| crystal | symmetry | theory | remark | lattice constant a [Å] | lattice constant c [Å] |
|---|---|---|---|---|---|
| ZrPt₂Mg | P4₂/mmc, no. 131 | r2SCAN meta-GGA | doubtful: the k-mesh, or the interpolation on it, may be too coarse | 6.454 | 6.695 |